formula  system  functional  remark  result
chlorine-on-oxygen substitutional defect in InGaZnO4 (amorphous)  at an O site originally bonded to In at 2.06 Å, Zn at 2.16 Å, In at 2.21 Å, In at 2.24 Å  HSE06  a learned potential made the glass; not checked against measurements; one site in one model; includes a lasting rearrangement of the glass  Fermi level, counted upwards from the conduction band minimum, at which the ion takes two electrons and parts into a neutral O vacancy and a distant ion (charge +1) 0.24 eV
Sb substituted at the Cu position in non-crystalline Cu50Ta50  mean over sites  RPBE on r2SCAN geometries  the same calculation in r2SCAN missed its lab check; a learned potential made the glass; only 1 site gave a value; sites were chosen for an easy hop of the host's atom  ΔQ relative to Cu self-diffusion (ΔEm − Eb, vacancy mechanism, Eb > 0 for attraction) -0.08 eV
gas-phase reaction WO(NH2)3Cl + NH3 → WO(NH2)4 + HCl  -  ωB97X-D3(BJ)  -  activation entropy ΔS‡ at 298 K and 1 bar for the singlet pathway from isolated reactants -136.8 J/(mol K); ΔZPVE from the separated reactants to the singlet TS -4.3 kJ/mol
SiH3SiHSiH3 adsorbed on the N(CH3)2-precovered Si-terminated Mo3Si(110) surface (3.7 N(CH3)2/nm²)  1.35 nm² cell  optB88-vdW//rev-vdW-DF2  the same calculation in rev-vdW-DF2 missed its lab check on clean surfaces; the layer rearranges into a higher form than its reference, and a lower one may exist; an adsorbate has partly split; the search may have missed a lower arrangement of the layer  formation energy relative to SiH4(g) and H2(g) -1.65 eV; ΔΔE_ads vs. clean surface (positive = weaker binding) 0.18 eV